First-principles data

Compound & System & Functional & Remark & Harmonic frequency [cm⁻¹] & Harmonic wavenumber after deuteration (H → D) [cm⁻¹] \\
\hline
(0001) face of beta-Si3N4 carrying 6.0 NH2 sites and 6.0 NH sites per nm² & band of the N-H stretch of hydrogen-bonded NH bonded to Hf and Si (one mode per cell) at the reacting site after the step N-H* + HfCp(NMe2)3 → N-Hf(C5H5)(NMe2)2* + HNMe2, supercell cross-section 1.5 nm² & r2SCAN+rVV10 & such values missed their lab check in r2SCAN+rVV10; the product may have lower forms & 3339 & 2436 \\